First-principles data

According to r²SCAN+rVV10, C2H2 adsorbed on OH-terminated amorphous HfO2 (6.7 OH nm⁻²) (molecularly adsorbed at 0.84 per nm²) (remark: one small patch, and a learned potential made the glass; some Bader basins are ill defined) has an adsorbate charge state from Bader charge analysis (net charge, electron gain negative) of 0.01 e.
At the rev-vdW-DF2 level, NH3 on NH-precovered Rh(111) (7.9 NH/nm²) (in-plane cell area 1.01 nm²) shows a r_max(N–H), adsorbate-internal bonds of 1.03 Å.
At the r²SCAN level, an I substitutional on C (I_C) in 4H-SiC [P6_3mc, #186] (lattice site of multiplicity 2 and Wyckoff letter b, bonded to 4 Si, bond lengths averaging 1.88 Å) (remark: this charge state isn't settled) shows a nearest-neighbour I–Si distance, charge state +3 of 2.38 Å, a displacement of I from the lattice site in charge state +3 of 0.01 Å, a nearest-neighbour I–Si distance, charge state +2 of 2.40 Å, a displacement of I from the lattice site in charge state +2 of 0.09 Å, a nearest-neighbour I–Si distance, charge state 0 of 2.41 Å and a displacement of I from the lattice site in charge state 0 of 0.04 Å.
At the r²SCAN level, the (111) surface of Ru [Fm-3m, #225] (15.3 Å slab model cut between planes separated by 2.19 Å, atomic positions optimized in a (1×1) cell) shows a work function of 4.94 eV. Experimentally, Ru (P63/mmc) has a work function of 4.5 eV.
According to PBEsol, the band of the O-H stretch of weakly hydrogen-bonded OH bonded to Si (one mode per cell) at the reacting site before the step O-H* + O-Hf(NEtMe)3* → (O)2Hf(NEtMe)2* + HNEtMe (earlier: Hf(NEtMe)4 binds at O-H and loses NEtMe as HNEtMe) on a-SiO2 surface at a coverage of 4.1 OH/nm² (in-plane cell area of 1.5 nm²) (remark: one small patch, and a learned potential made the glass) has an average bond length for the stretching mode of 0.978 Å.
According to r²SCAN+rVV10, the etch step (*Si)2SiF2 + HF(g) → (*Si)SiF3 + *SiH (HF breaking the Si-Si back bond; once the site has reacted with 1 F2) on Si(111), with one F on each top Si atom (1.15 nm² cell) (remark: not checked against measurements; an adsorbed atom starts beneath the surface; other bonds change too) has a ΔE_rxn (separated reactants → product) of -1.23 eV.
At the optB88-vdW//rev-vdW-DF2 level, the reaction Zn(C2H5)(acac)* → Zn(acac)* + C2H5* on Mo(110) (acac: acetylacetonate) (remark: the same calculation in rev-vdW-DF2 missed its lab check; a reactant or product has no intact minimum) shows an intrinsic activation energy of the surface step, from the adsorbed reactant of 0.46 eV and a transition-state level on the energy profile, with the gas-phase reactant as zero of -2.97 eV.
At the optB88-vdW//rev-vdW-DF2 level, the reaction 6 Al(CH3)3(g) + 1/2 [ScCl3]2(g) → Al3Sc(s) + 3 AlCl(g) + 18 CH3(g) (remark: this method missed its lab check, putting depositions too far uphill) shows a reaction energy without zero-point or thermal corrections of 36.68 eV, a Gibbs reaction energy at 200 °C, all gases at 1 bar each of 25.88 eV, a Gibbs reaction energy at 300 °C, all gases at 1 bar each of 23.97 eV and a Gibbs reaction energy at 400 °C, all gases at 1 bar each of 22.09 eV.